We ran r²SCAN on Rh2FeSn (I4/mmm) and found that its electrons per atom (filled shells, Sn 5p) is 2.8 and its band centre from the Fermi level (filled shells, Sn 5p) is -4.53 eV.

When V12PtGa3 (Pmmm) is calculated with r²SCAN, the volume is 13.7 Å³ per atom.

We ran r²SCAN on monoclinic TiHfSc2N4 (P2/m, no. 10) and found that its interband ε2 (0.5 eV) is 9.9, its interband ε2 (0.75 eV) is 4.8, its interband ε2 (1 eV) is 6.4, its interband ε2 (1.25 eV) is 4.3, its interband ε2 (1.5 eV) is 3.0 and its interband ε2 (2 eV) is 1.8.

We ran r²SCAN on orthorhombic In4Pd4Sr3 (Immm, no. 71) and found that its plasma frequency is 3.94 eV, its rms Fermi velocity is 5.97 ×10⁵ m/s, its resistivity times mean free path is 19.9 ×10⁻¹⁶ Ω m², its lowest plasma frequency is 3.32 eV, its highest plasma frequency is 4.46 eV and its resistivity times mean free path along best axis is 14.7 ×10⁻¹⁶ Ω m².